DFT results

Crystal; Symmetry; System; Method; Remark; Result
oxygen interstitial defect in amorphous In-Ga-Zn oxide of metal composition In:Ga:Zn = 5:1:3; -; site hosting a peroxo group at net defect charge 0, with Ga–O (1.87 Å) and In–O (2.20 Å) bonds to one atom and two Zn–O bonds (1.98, 2.07 Å) to the other; HISS; "a learned potential made the glass; not checked against measurements, and a related check on crystals missed; a single hole may be bound too weakly; one site in one model"; "E_c − ε(0/-) 0.57 eV; E_c − ε(-/2-) 1.31 eV; acceptor ionization energy (0/-) 2.50 eV; ε(-/2-) − E_v 1.76 eV"
gas-phase reaction Pt(CH2CHCH2)2 → PtH(CH2CHCH2) + CH2CCH2; -; -; r²SCAN+rVV10//PBE0-D3(BJ); not checked against measurements; 298 K enthalpy of reaction 271.9 kJ/mol
MoP2 (molybdenum diphosphide); Cmc2_1; r2SCAN-optimized geometry with lattice parameters a < c < b; DFT-r2SCAN; -; "ρ₀λ product along a (constant mean free path approximation) 44.0 ×10⁻¹⁶ Ω m²; resistivity–mean free path product for transport along b, constant-λ approximation 91.8 ×10⁻¹⁶ Ω m²; ρλ along the c axis at constant λ 34.9 ×10⁻¹⁶ Ω m²; resistivity × mean free path (constant MFP, based on direction-averaged conductivity) 48.1 ×10⁻¹⁶ Ω m²"
amorphous Ga2O3; -; "Ga atom (bonded to 5 O; 3.56 Å from the defect) at an O vacancy holding one H (charge +1; as H on metal; the missing O was bonded to 3 Ga; nearest metals Ga at 1.7 Å, Ga at 1.9 Å, Ga at 2.5 Å, Ga at 3.1 Å and Ga at 3.5 Å)"; LAK on r²SCAN geometries; "such values missed their lab check; a learned potential made the glass"; C_Q (e²qQ/h) of ⁷¹Ga -12.4 MHz